First-principles data

DFT-r2SCAN run on Au3PO4 (I-42m) finished: N(E) within ~0.2 eV of EF = 0.277 states/eV per atom